{"compound": "amorphous InGaZnO4", "system": "Ga atom (bonded to 5 O; 3.12 Å from the defect) at interstitial H (charge -1; as H on metal; nearest metals Zn at 1.6 Å, Zn at 1.7 Å, Zn at 3.0 Å, Ga at 3.1 Å and Zn at 3.2 Å)", "method": "LAK on r2SCAN geometries", "remark": "such values missed their lab check; a learned potential made the glass; usually not the lowest form at this charge", "C_Q (e²qQ/h) of ⁷¹Ga [MHz]": -14.0}
{"compound": "amorphous In-Ga-O with In:Ga = 1:5", "system": "Ga atom (bonded to 4 O; 3.66 Å from the defect) at an O vacancy holding one H (charge +1; as H on metal; the missing O was bonded to 3 Ga; nearest metals Ga at 1.8 Å, Ga at 2.2 Å, Ga at 2.3 Å, Ga at 2.8 Å and Ga at 3.4 Å)", "method": "LAK on r2SCAN geometries", "remark": "such values missed their lab check; a learned potential made the glass", "C_Q (e²qQ/h) of ⁷¹Ga [MHz]": -14.6}
{"compound": "amorphous 2:2:1 indium-gallium-zinc oxide", "system": "Ga atom (bonded to 4 O; 3.42 Å from the defect) at interstitial H (charge +1; as a hydroxyl; nearest metals Zn at 2.4 Å, In at 2.4 Å, Zn at 2.6 Å, Ga at 2.7 Å and Zn at 2.9 Å)", "method": "HSE06 on r2SCAN geometries", "remark": "such values missed their lab check; a learned potential made the glass", "C_Q (e²qQ/h) of ⁷¹Ga [MHz]": 31.9}
{"compound": "amorphous 1:1:4 indium-gallium-zinc oxide", "system": "Ga atom (bonded to 4 O at 1.83 to 1.88 Å), defect-free, quenched sample 1", "method": "DFT-r2SCAN", "remark": "such values missed their lab check; a learned potential made the glass", "C_Q (e²qQ/h) of ⁷¹Ga [MHz]": 13.2, "electric field gradient asymmetry parameter": 0.73}
{"compound": "amorphous 1:2:1 indium-gallium-zinc oxide", "system": "Ga atom (bonded to 6 O; to 5 O without the defect; 3.37 Å from the defect) at interstitial H (charge -1; as H on metal; nearest metals Zn at 1.7 Å, Ga at 1.9 Å, Ga at 2.5 Å, Ga at 2.8 Å and Zn at 3.1 Å)", "method": "LAK on r2SCAN geometries", "remark": "such values missed their lab check; a learned potential made the glass; usually not the lowest form at this charge; includes a lasting rearrangement of the glass", "C_Q (e²qQ/h) of ⁷¹Ga [MHz]": -7.8}
{"compound": "amorphous 1:3:2 indium-gallium-zinc oxide", "system": "Ga atom (bonded to 4 O; 3.30 Å from the defect) at an O vacancy holding one H (charge -1; as H on metal; the missing O was bonded to 3 Ga; nearest metals Ga at 1.4 Å, In at 2.1 Å, Zn at 2.4 Å, Ga at 3.3 Å and Ga at 3.4 Å)", "method": "DFT-r2SCAN", "remark": "such values missed their lab check; a learned potential made the glass; metals trap two of the electrons, and in HSE06 such forms are almost never as stable as charge +1", "C_Q (e²qQ/h) of ⁷¹Ga [MHz]": -13.6, "electric field gradient asymmetry parameter": 0.20}
{"compound": "Ga₂O₃ in the amorphous state", "system": "Ga atom (bonded to 5 O; 2.76 Å from the defect) at interstitial H (charge -1; as a hydroxyl; nearest metals Ga at 2.4 Å, Ga at 2.7 Å, Ga at 2.8 Å, Ga at 2.9 Å and Ga at 3.1 Å)", "method": "HSE06 on r2SCAN geometries", "remark": "such values missed their lab check; a learned potential made the glass; metals trap two of the electrons, and in HSE06 such forms are almost never as stable as charge +1", "C_Q (e²qQ/h) of ⁷¹Ga [MHz]": 16.5}
{"compound": "amorphous 2:3:1 indium-gallium-zinc oxide", "system": "Ga atom (bonded to 4 O; 2.54 Å from the defect) at interstitial H (charge -1; as a hydroxyl; nearest metals Ga at 2.5 Å, Ga at 2.6 Å, Ga at 2.6 Å, In at 2.9 Å and In at 2.9 Å)", "method": "HSE06 on r2SCAN geometries", "remark": "such values missed their lab check; a learned potential made the glass; it may ionize in a larger cell; metals trap two of the electrons, and in HSE06 such forms are almost never as stable as charge +1", "C_Q (e²qQ/h) of ⁷¹Ga [MHz]": -31.1}